Calculations on interstitial Ru in Ge4SeS3 (P-1) (an ordered alloy) with G0W0 from r²SCAN + r²SCAN+rVV10 relaxation energies (remark: a lower state may be missing; less sure for a partly filled d or f shell; a charge may not be stable; not converged with the cell's size; not checked against measurements) yield a transition level above valence band (+2/+1) of 0.73 eV, a transition level above valence band (+1/0) of 0.86 eV, a transition level above valence band (0/-1) of 1.01 eV and a transition level above valence band (-1/-2) of 1.08 eV.
Calculations on Os at the Ti position in rutile (TiO2) (net magnetization 3 μB (q = +1), 2 μB (q = 0)) with DFT-HSE06 (remark: depends on the cell's size) yield a transition level above valence band (+1/0) of 2.33 eV and a transition level below conduction band (+1/0) of 1.09 eV.
Calculations on Rh at the Y position in rhombohedral YOF (R-3m, No. 166) with DFT-HSE06 (remark: less sure for a partly filled d or f shell; a charge may not be stable; the carriers may be the host's own; the host's gap may be too narrow) yield a transition level above valence band (+3/+2) of 0.14 eV, a transition level below conduction band (+3/+2) of 6.50 eV, a transition level above valence band (-2/-3) of 5.82 eV, a transition level below conduction band (-2/-3) of 0.82 eV, a transition level above valence band (-3/-4) of 6.03 eV and a transition level below conduction band (-3/-4) of 0.61 eV.
Calculations on interstitial C in ordered Mg0.75Cd0.25Te (P-43m, No. 215) (atomically ordered alloy) with DFT-HSE06 (remark: a lower state may be missing; spin-orbit coupling matters here, and is left out; a charge may not be stable; the host's gap may be too narrow; this method missed its lab check) yield a transition level above valence band (+3/+2) of 0.23 eV, a transition level below conduction band (+3/+2) of 2.52 eV, a transition level above valence band (+2/+1) of 0.23 eV and a transition level below conduction band (+2/+1) of 2.52 eV.
With DFT-HSE06, we obtain for Re at the In position in bixbyite In2O3 (Ia-3, No. 206) (In site with O coordination number 6 and average bond distance 2.19 Å, supercell moment 1 μB for charge +3, 2 μB for charge +2) a transition level above valence band (+3/+2) of 1.58 eV and a transition level below conduction band (+3/+2) of 1.03 eV.
Calculations on Re at the Al position in ordered In0.25Al0.75As (P-43m, No. 215) (atomically ordered alloy) with G0W0 from r²SCAN + r²SCAN relaxation energies (remark: spin-orbit coupling matters here, and is left out; less sure for a partly filled d or f shell; not converged with the cell's size; not checked against measurements) yield a transition level above valence band (+1/0) of 0.89 eV and a transition level above valence band (0/-1) of 1.92 eV.
Calculations on an extra Mo atom in amorphous sp²-bonded BN (mean over cells' lowest sites) with r²SCAN+rVV10 on r²SCAN geometries (remark: not checked against measurements; the glass is a bond-switching model) yield a transition level above valence band (+2/+1) of 0.72 eV and a transition level above valence band (+1/0) of 1.42 eV.
With DFT-HSE06, we obtain for a vacancy of Al in θ-Al2O3 (C2/m) (on the Al site with 4 O neighbours at a mean 1.77 Å, net spin 1 μB at charge -2 and 0 μB at charge -3) (remark: an unsure charge correction) a transition level above valence band (-2/-3) of 2.41 eV and a transition level below conduction band (-2/-3) of 4.17 eV.
With r²SCAN+rVV10, we obtain for OH on Se's site in free-standing monolayer GeSe (puckered) (remark: such values missed their lab check) a transition level above valence band (+1/-1) of 0.62 eV, a transition level below conduction band (+1/-1) of 0.99 eV and a transition level relative to the vacuum level (+1/-1) of -4.37 eV.
With DD-RSH-CAM, we obtain for interstitial Fe in zeta-Nb2O5 (remark: a lower state may be missing; less sure for a partly filled d or f shell; an unsure finite-size correction; the carriers may be the host's own; a charge may not be stable; this method missed its lab check) a transition level above valence band (+6/+3) of 1.10 eV and a transition level below conduction band (+6/+3) of 3.72 eV.
Calculations on interstitial C in wurtzite BeO with DD-RSH-CAM (remark: a lower state may be missing; the host's gap may be too wide; this method missed its lab check) yield a transition level above valence band (+4/+2) of 3.38 eV, a transition level below conduction band (+4/+2) of 8.28 eV, a transition level above valence band (+2/+1) of 4.99 eV, a transition level below conduction band (+2/+1) of 6.67 eV, a transition level above valence band (-1/-2) of 8.02 eV and a transition level below conduction band (-1/-2) of 3.64 eV.
With G0W0 from r²SCAN + r²SCAN relaxation energies, we obtain for P at the Mg position in ordered Mg0.125Zn0.875Se (F-43m, No. 216) (atomically ordered alloy) (remark: the host's gap may be too narrow; not converged with the cell's size; not checked against measurements) a transition level above valence band (+1/0) of 1.96 eV and a transition level above valence band (0/-1) of 2.38 eV.